DFT results

Ag1 S4 Y5 in C2/m by PET-MAD-S 1.6 (machine-learned potential) → heat of formation -1.86 eV per atom
Mg2Si (dimagnesium silicide) in Fm-3m by HSE06 → computed energy gap 0.58 eV [experimental value: band gap 0.77 eV (cubic)]
Au1 Nb2 Pt9 in P4/mmm by rev-vdW-DF2 → D(E) averaged from about 0.4 eV below to about 0.4 eV above E_F 0.512 states/eV per atom
ordered Cd0.5Hg0.5S (11-20) in R3m, 8.3-Å-thick slab by HSE06@PBE → computed min. direct gap 1.975 eV
Sr2SnO4 in Cmce, Ta substituting for Sr, 1 in 8 by rMS-RPBEl (remark: doubtful: it includes the strain energy of another functional's geometry) → ΔE_sub 2.34 eV
ordered Cd0.6Zn0.4S in Cm by HSE06 → volume per atom 23.1 Å³ per atom
Ca4 Cu1 Ir1 in C2/c by HSE06 (remark: doubtful: it includes the strain energy of another functional's geometry) → heat of formation -0.20 eV per atom
As2 Co1 Cr1 in Pmn21 by HSE06 → net magnetization 0.88 Bohr magnetons per atom
Gd1 O4 Pd2 in I41/a, neutral interstitial B atom, 28-site supercell by PBEsol → D(E) averaged from about 0.4 eV below to about 0.4 eV above E_F 0.198 states/eV per atom, spin polarization near the Fermi level 2.84 %, total magnetization of the cell 27.94 μ_B, highest spin moment of any atom 6.853 μ_B
Ac1 O1 P1 Zn1 in P4/nmm by PBEsol → lowest Γ-point phonon frequency excluding acoustic modes (imaginary reported as negative) 64.92 cm^-1
Fe2 Ni3 Pd3 in Pmmm, neutral Pd on the Fe site, 32-site supercell by HSE06 → total magnetization of the cell 39.18 μ_B, highest spin moment of any atom 3.674 μ_B
Mo1 Re3 Sn4 W4 in Amm2 by PBEsol → volume per atom 18.1 Å³ per atom
MgN6 (magnesium diazide) in Fddd by r²SCAN (remark: doubtful: the result may have an error that comes from the set-up or the analysis) → density 1.571 g cm⁻³, cell length c 14.74 Å
Al3 V2 in P4132 by PET-OMat-S (machine-learned potential) → volume per atom 14.9 Å³ per atom
Br1 C2 K1 N2 in C2/m by PBEsol → compression modulus 10 GPa
Co4 Fe3 (101) in I4/mmm, 8.3-Å-thick slab by AM05 (remark: doubtful: it includes the strain energy of another functional's geometry) → surface formation energy 3.22 J m-2
CrSi2 (chromium disilicide) in Fddd, (010) slab, 9.5-Å-thick slab by PBEsol → net magnetization 0.26 Bohr magnetons per atom
Sc6Au5Ag in Cmmm, (010) surface, 21.5 Å film by r2SCAN+SOC → workfunction 3.69 eV
Al2 As5 Ga1 In2 (100) in C2, 18.5-Å-thick slab by r2SCAN+rVV10 → computed energy gap 1.26 eV
Au2 Ge3 Sr2 in P21/m, Zn incorporated on the Ge sublattice (9-fold site), on 1 of 12 sublattice sites by r²SCAN → unit cell dimension a 4.633 Å, b 7.187 Å, cell length c 9.930 Å, ⟨d⟩ from the doped site to its 9 NNs 2.928 Å, volumetric strain based on volume per atom -0.248 %
Ag1 Au3 Sb4 Sn4 in P-43m by HSE06 → heat of formation 0.05 eV per atom
As1 Mg1 P1 Si1 (010) in Cc, 16.5-Å-thick slab by PBEsol → ionization potential (IP) 5.32 eV
ordered CdS0.875Se0.125 in P3m1, neutral S monovacancy (site 5 of 7), 48-site supercell by HSE06 → computed max. energy gap near E_F 1.927 eV, computed E_gap (HOMO-LUMO) 1.927 eV
beta-strontium carbodiimide in R-3m, As incorporated on the N sublattice, on 1 of 16 sublattice sites by HSE06 → computed max. energy gap near E_F 3.783 eV, computed E_gap (HOMO-LUMO) 3.783 eV
Ag8 In3 (110) in C2/m, 3.7-Å-thick slab by HISS → computed energy gap 0.00 eV
YSc4AlN6 in C2/m, (100) surface, 14.2 Å film by mTASK → ionization potential (IP) 2.32 eV
ScTaO4 in Pmn21, (100) surface, 7.8 Å film by PBEsol → computed energy gap 4.57 eV
Co1 Cu4 Pt5 in P4/mmm by PBEsol → v_t (polycrystal) 2.262 km/s, Debye temperature (elastic) 319.9 K
Br6 K2 V1 (111) in Fm-3m, 5.9-Å-thick slab by HSE06 → net magnetization 0.11 Bohr magnetons per atom
Co3 Si1 (100) in Pmmn, 4.0-Å-thick slab by LDA (remark: doubtful: it includes the strain energy of another functional's geometry) → surface formation energy 3.05 J m-2
Rh3Sn4 in R-3m, Cu substituting for Rh (next to 2 Rh and 6 Sn), 1 in 12 by HSE12s → D(E) averaged from about 0.4 eV below to about 0.4 eV above E_F 0.315 states/eV per atom
SrPdIn4 in P21/m, (100) surface, 8.8 Å film by r²SCAN → D(E) averaged from about 0.2 eV below to about 0.2 eV above E_F 0.537 states/eV per atom